First-principles data

Within DFT-r2SCAN, a neutral C vacancy in Ti2InC MAX phase (C-rich) is found to have a defect formation energy of 3.67 eV.
A neutral Se vacancy in tetradymite-type Bi2Te2Se [R-3m] (Se-rich) was studied in r²SCAN+rVV10, where its defect formation energy equals 2.36 eV.
Within DFT-r2SCAN, a neutral Zr vacancy in ZrTi2N [Cmmm] (Zr-rich) is found to have a defect formation energy of 4.62 eV.
A neutral S vacancy in Ag2Al2SeS3 [C2] (site 4c at 0.25 0.27 0.7, S-rich) was studied in DFT-r2SCAN, where its defect formation energy equals 3.09 eV.